Computed values

Rb₂Cd(CO₃)₂ [R-3m, no. 166] by r²SCAN => in-plane electron effective mass m*_ab 0.49 m_0, electron effective mass along c 1.4 m_0